First-principles data

We ran DFT-r2SCAN on the (101) facet of Fe5Ir (space group P4/mmm) (10.7 Å film) and found that its density of states within about 0.2 eV of the Fermi level is 0.563 states/eV per atom, its spin polarisation near the Fermi level is -41.98 % and its largest spin moment on one atom is 3.304 μB.
When MgZrCo2 (space group Fm-3m) is calculated with DFT-r2SCAN, the density of states within about 0.2 eV of the Fermi level is 0.293 states/eV per atom and the mean Fermi velocity is 3.312 10⁵ m/s.
We ran HSE12s on the (001) facet of Sc3BiTe2 (space group Immm) (12.4 Å film) and found that its density of states within about 0.2 eV of the Fermi level is 0.678 states/eV per atom.
When a (110) thin film of CrMnAl2 (about 10 Å thick, with Ga for the outermost Al) is calculated with DFT-PBEsol (remark: doubtful), the density of states within about 0.2 eV of the Fermi level is 0.573 states/eV per atom and the largest spin moment on one atom is 1.260 μB.
When the (10-10) facet of Mg5Bi (space group R32) (4.8 Å film) is calculated with DFT-PBEsol (remark: doubtful), the density of states within about 0.2 eV of the Fermi level is 0.387 states/eV per atom.
When the (110) facet of Nb2VW (space group Fm-3m) (9.0 Å film) is calculated with DFT-r2SCAN, the density of states within about 0.2 eV of the Fermi level is 1.112 states/eV per atom.
We ran DFT-HSE06 on the (100) facet of YScTe (space group P4/nmm) (10.5 Å film) and found that its density of states within about 0.2 eV of the Fermi level is 0.587 states/eV per atom.
When Cu4As (space group I4/m) is calculated with DFT-PBEsol, the density of states within about 0.2 eV of the Fermi level is 0.299 states/eV per atom.
We ran BLYP on the (001) facet of VSn (space group I4/mmm) (22.3 Å film) and found that its density of states within about 0.2 eV of the Fermi level is 0.691 states/eV per atom.
We ran optPBE-vdW on a (010) thin film of Hf3Ti2In (about 13 Å thick ({110} on the underlying tetragonal axes)) and found that its density of states within about 0.2 eV of the Fermi level is 1.573 states/eV per atom.
When the (110) facet of TiFeCuAl (space group F-43m) (16.6 Å film) is calculated with DFT-PBEsol, the density of states within about 0.2 eV of the Fermi level is 0.834 states/eV per atom.
We ran DFT-PBEsol on Zr3CuAl3Si2 (space group P-62m) and found that its density of states within about 0.2 eV of the Fermi level is 0.387 states/eV per atom, its shear modulus (Hill average) is 80.43 GPa, its Young's modulus (Hill average) is 201.6 GPa, its elastic constant C11 is 224.2 GPa, its elastic constant C12 is 97.51 GPa and its elastic constant C13 is 91.79 GPa.
When the (001) facet of Ir2Si (space group Pnma) (3.8 Å film) is calculated with r2SCAN+SOC, the density of states within about 0.2 eV of the Fermi level is 0.987 states/eV per atom.
We ran DFT-r2SCAN on the (110) facet of RuPtNi2Al4 (space group P4mm) (10.6 Å film) and found that its density of states within about 0.2 eV of the Fermi level is 0.399 states/eV per atom.
When the (100) facet of Ni5Al3 (space group Pbam) (9.9 Å film) is calculated with DFT-r2SCAN, the density of states within about 0.2 eV of the Fermi level is 0.539 states/eV per atom.
When CrNbCN (space group R3m) is calculated with DFT-PBEsol, the density of states within about 0.2 eV of the Fermi level is 0.477 states/eV per atom, the mean Fermi velocity is 3.082 10⁵ m/s, the spin polarisation near the Fermi level is 22.67 %, the shear modulus (Hill average) is 147.9 GPa, the Young's modulus (Hill average) is 376.4 GPa and the elastic constant C11 is 532.8 GPa.